{"compound": "amorphous InGaZnO4", "system": "O atom (bonded to 1 In, 1 Ga and 1 Zn; 3.18 Å from the defect) at an O vacancy holding one H (charge +1; as H on metal; the missing O was bonded to 2 Ga and 1 Zn; nearest metals Ga at 1.9 Å, Zn at 2.4 Å, Ga at 2.9 Å, Ga at 3.0 Å and In at 3.5 Å)", "method": "r2SCAN", "remark": "such values missed their lab check; a learned potential made the glass", "C_Q (e²qQ/h) of ¹⁷O [MHz]": 6.23, "EFG tensor asymmetry": 0.38}
{"compound": "a-GaZnO (Ga:Zn = 1:1)", "system": "O atom (bonded to 1 Ga and 2 Zn; 3.99 Å from the defect) at an O vacancy (charge +2; the missing O was bonded to 2 Ga and 1 Zn; nearest metals Ga at 1.9 Å, Ga at 2.0 Å, Zn at 2.2 Å, Zn at 3.1 Å and Ga at 3.2 Å)", "method": "LAK on r²SCAN geometries", "remark": "such values missed their lab check; a learned potential made the glass", "C_Q (e²qQ/h) of ¹⁷O [MHz]": -3.65}
{"compound": "a-InZnO (In:Zn = 1:3)", "system": "O atom (bonded to 4 In; 3.14 Å from the defect) at an O vacancy (charge 0; the missing O was bonded to 2 In and 2 Zn; nearest metals Zn at 1.6 Å, Zn at 1.8 Å, In at 1.9 Å, In at 2.8 Å and Zn at 2.9 Å)", "method": "LAK on r²SCAN geometries", "remark": "such values missed their lab check; a learned potential made the glass", "C_Q (e²qQ/h) of ¹⁷O [MHz]": -1.75}
{"compound": "amorphous In-Ga-Zn-O (In:Ga:Zn = 1:3:6)", "system": "O atom (bonded to 1 In, 1 Ga and 2 Zn; 3.66 Å from the defect) at an O vacancy (charge +2; the missing O was bonded to 4 Zn; nearest metals Zn at 2.2 Å, Zn at 2.3 Å, Zn at 2.5 Å, Zn at 2.6 Å and Zn at 2.7 Å)", "method": "HSE06 on r²SCAN geometries", "remark": "such values missed their lab check; a learned potential made the glass", "C_Q (e²qQ/h) of ¹⁷O [MHz]": 2.69}
{"compound": "amorphous In-Ga-Zn-O (In:Ga:Zn = 4:2:3)", "system": "O atom (bonded to 1 In and 2 Ga; 1.68 Å from the defect) at interstitial H (charge +1; as a hydroxyl; nearest metals Zn at 2.3 Å, Zn at 2.4 Å, In at 2.7 Å, In at 2.8 Å and Ga at 2.9 Å)", "method": "HSE06 on r²SCAN geometries", "remark": "such values missed their lab check; a learned potential made the glass; the structure isn't a minimum in HSE06; includes a lasting rearrangement of the glass", "C_Q (e²qQ/h) of ¹⁷O [MHz]": -4.36}
{"compound": "amorphous In-Ga-Zn oxide (In:Ga:Zn = 1:1:4)", "system": "O atom (bonded to 2 In, 1 Ga and 1 Zn at 1.83 to 2.55 Å), defect-free, quenched sample 3", "method": "HSE06 on r²SCAN geometries", "remark": "such values missed their lab check; a learned potential made the glass", "C_Q (e²qQ/h) of ¹⁷O [MHz]": 3.38}
{"compound": "amorphous Ga2O3", "system": "O atom (bonded to 3 Ga at 1.82 to 1.90 Å), defect-free, quenched sample 2", "method": "r²SCAN with semicore states", "remark": "such values missed their lab check; a learned potential made the glass", "C_Q (e²qQ/h) of ¹⁷O [MHz]": 5.24}
{"compound": "amorphous In-Ga-Zn-O (In:Ga:Zn = 2:2:1)", "system": "O atom (bonded to 1 In and 2 Zn; 2.79 Å from the defect) at interstitial H (charge -1; as H on metal; nearest metals In at 1.9 Å, In at 2.0 Å, Zn at 2.5 Å, Ga at 2.7 Å and Zn at 3.1 Å)", "method": "HSE06 on r²SCAN geometries", "remark": "such values missed their lab check; a learned potential made the glass; usually not the lowest form at this charge; includes a lasting rearrangement of the glass", "C_Q (e²qQ/h) of ¹⁷O [MHz]": 5.58}
{"compound": "amorphous In-Ga-Zn-O (In:Ga:Zn = 4:1:1)", "system": "O atom (bonded to 2 In, 1 Ga and 1 Zn; 2.85 Å from the defect) at an O vacancy holding one H (charge +1; as H on metal; the missing O was bonded to 2 In, 1 Ga and 1 Zn; nearest metals In at 2.1 Å, Ga at 2.1 Å, In at 2.2 Å, Zn at 2.4 Å and Zn at 3.4 Å)", "method": "r2SCAN", "remark": "such values missed their lab check; a learned potential made the glass", "C_Q (e²qQ/h) of ¹⁷O [MHz]": -4.34, "EFG tensor asymmetry": 0.87}
{"compound": "amorphous In-Ga-Zn oxide (In:Ga:Zn = 1:3:2)", "system": "O atom (bonded to 1 In and 2 Ga; 1.69 Å from the defect) at interstitial H (charge -1; as a hydroxyl; nearest metals Ga at 2.4 Å, Ga at 2.5 Å, Ga at 2.5 Å, Ga at 2.7 Å and In at 3.3 Å)", "method": "HSE06 on r²SCAN geometries", "remark": "such values missed their lab check; a learned potential made the glass; it may ionize in a larger cell; metals trap two of the electrons, and in HSE06 such forms are almost never as stable as charge +1; the sign means little, as η is near 1", "C_Q (e²qQ/h) of ¹⁷O [MHz]": -4.25}
{"compound": "a-InGaO (In:Ga = 1:5)", "system": "O atom (bonded to 3 Ga at 1.84 to 1.97 Å), defect-free, quenched sample 1", "method": "r²SCAN with semicore states", "remark": "such values missed their lab check; a learned potential made the glass", "C_Q (e²qQ/h) of ¹⁷O [MHz]": 4.74}
{"compound": "amorphous In-Ga oxide (In:Ga = 2:1)", "system": "O atom (bonded to 1 In and 2 Ga; 3.04 Å from the defect) at an O vacancy holding one H (charge +1; as H on metal; the missing O was bonded to 2 In and 1 Ga; nearest metals In at 1.9 Å, In at 2.1 Å, Ga at 2.6 Å, Ga at 3.1 Å and Ga at 3.3 Å)", "method": "LAK on r²SCAN geometries", "remark": "such values missed their lab check; a learned potential made the glass", "C_Q (e²qQ/h) of ¹⁷O [MHz]": 4.92}
{"compound": "amorphous In-Ga-Zn-O (In:Ga:Zn = 5:1:6)", "system": "O atom (bonded to 1 In and 3 Zn; 3.81 Å from the defect) at interstitial H (charge -1; as a hydroxyl; nearest metals Zn at 2.3 Å, Zn at 2.3 Å, Zn at 2.5 Å, In at 2.6 Å and Ga at 2.7 Å)", "method": "LAK on r²SCAN geometries", "remark": "such values missed their lab check; a learned potential made the glass; it may ionize in a larger cell; metals trap two of the electrons, and in HSE06 such forms are almost never as stable as charge +1; includes a lasting rearrangement of the glass", "C_Q (e²qQ/h) of ¹⁷O [MHz]": 1.40}
{"compound": "amorphous In-Ga-Zn-O (In:Ga:Zn = 3:1:2)", "system": "O atom (bonded to 1 In, 1 Ga and 1 Zn; 3.88 Å from the defect) at interstitial H (charge -1; as a hydroxyl; nearest metals In at 2.4 Å, In at 2.5 Å, Ga at 2.6 Å, Zn at 2.7 Å and Zn at 2.8 Å)", "method": "r2SCAN", "remark": "such values missed their lab check; a learned potential made the glass; metals trap two of the electrons, and in HSE06 such forms are almost never as stable as charge +1", "C_Q (e²qQ/h) of ¹⁷O [MHz]": 4.63, "EFG tensor asymmetry": 0.14}
{"compound": "amorphous In-Ga-Zn-O (In:Ga:Zn = 1:2:1)", "system": "O atom (bonded to 2 In and 1 Ga; 3.07 Å from the defect) at an O vacancy holding one H (charge -1; as H on metal; the missing O was bonded to 3 In and 1 Ga; nearest metals Ga at 2.3 Å, In at 2.3 Å, In at 2.4 Å, In at 2.5 Å and Zn at 3.1 Å)", "method": "HSE06 on r²SCAN geometries", "remark": "such values missed their lab check; a learned potential made the glass; it may ionize in a larger cell; metals trap two of the electrons, and in HSE06 such forms are almost never as stable as charge +1; includes a lasting rearrangement of the glass", "C_Q (e²qQ/h) of ¹⁷O [MHz]": 5.34}
{"compound": "a-GaZnO (Ga:Zn = 5:1)", "system": "O atom (bonded to 3 Ga at 1.84 to 2.02 Å), defect-free, quenched sample 1", "method": "HSE06 on r²SCAN geometries", "remark": "such values missed their lab check; a learned potential made the glass", "C_Q (e²qQ/h) of ¹⁷O [MHz]": -5.53}